DFT results

a single Ru adatom on one layer of pseudomorphic Pd on Cu(111) | DFT-PBEsol (remark: not checked against measurements; a lower site may have been missed; the adatom is metastable, as it's lower once it enters or rearranges the surface; it may sink or react before it hops; the adatom is partly embedded, or the surface buckles under it; the added element's arrangement is assumed) | adatom migration barrier for hopping in the most favourable direction: 0.266 eV | activation energy for adatom exchange with a surface atom: 0.834 eV
second transition state in the aqueous cleavage of the B-O bond of B(OH)2-OSi(OH)3 (a cluster model of borosilicate glass) by NH2OH (by its O), 3 further explicit waters, etchant at 1 mol/L, associative path; at this point: H transfer | B3LYP-D4/C-PCM | internuclear distance of the scissile B–O bond to the leaving group: 1.567 Å | imaginary-mode frequency ν$_i$ (magnitude): 315 cm-1